Computed values

We ran SCAN on a neutral vacancy on the Li sublattice in NaLiClBr (R3m) (28 atoms/cell) and found that its total spin magnetic moment of the cell is 1 μB and its largest local magnetic moment (spin contribution) is 0.135 μB.
We ran r2SCAN+D3(BJ) on a neutral N vacancy in wurtzite AlN (P63mc) (36-atom cell) (remark: doubtful) and found that its total spin magnetic moment of the cell is 1 μB.
When a neutral vacancy on the Ga sublattice in a sheet of GaSe (36 atoms/cell) is calculated with DFT (PBEsol), the total spin magnetic moment of the cell is 0.998 μB and the largest local magnetic moment (spin contribution) is 0.017 μB.
We ran DFT (r2SCAN) on a neutral Hf vacancy in Hf2N2O (I4/mmm) (25-atom cell) and found that its total spin magnetic moment of the cell is 4.002 μB.
We ran DFT (PBE) on substitutional Pb on the Bi site in rhombohedral BiFeO3 (R3c) (1-in-6 replacement) and found that its total spin magnetic moment of the cell is 1 μB and its largest local magnetic moment (spin contribution) is 3.875 μB.
We ran hybrid DFT (HSE06) on a neutral Sb-on-Al antisite defect (next to 2 P and 2 Sb) in Al4P3Sb (Amm2) (32 atoms/cell) (remark: doubtful) and found that its total spin magnetic moment of the cell is 0.485 μB and its largest local magnetic moment (spin contribution) is 0.049 μB.
We ran DFT (r2SCAN) on a neutral native O interstitial in bixbyite Gd2O3 (40 atoms/cell) and found that its total spin magnetic moment of the cell is 110 μB and its largest local magnetic moment (spin contribution) is 6.861 μB.
We ran DFT (PBEsol) on substitutional Ti on the Ta site (site 2 of 2) in NaLiTa2O6 (R3) (1-in-8 replacement) (remark: doubtful) and found that its total spin magnetic moment of the cell is 1 μB.
We ran DFT-LDA on a neutral Li interstitial in calcite CaCO3 (R-3c) (40-atom cell) and found that its total spin magnetic moment of the cell is 1 μB and its largest local magnetic moment (spin contribution) is 0.275 μB.
We ran DFT (r2SCAN) on a neutral Zn vacancy (4-fold site) in Zn2Sn3O8 (P63mc) (26-atom cell) and found that its total spin magnetic moment of the cell is 2 μB and its largest local magnetic moment (spin contribution) is 0.465 μB.
When substitutional Cd on the Al site in In2GaAlO6 (R3) (1-in-4 replacement) is calculated with DFT (PBE), the total spin magnetic moment of the cell is 1 μB and the largest local magnetic moment (spin contribution) is 0.114 μB.
When substitutional Ge on the P site in BaCd2P2 (P-3m1) (1-in-12 replacement) is calculated with PBE+D3(BJ) (remark: doubtful), the total spin magnetic moment of the cell is 0.310 μB and the largest local magnetic moment (spin contribution) is 0.074 μB.